Simulation summary

r2SCAN+rVV10 predicts that Mo7N13 (No. 164) has a calculated Eg of 0.00 eV.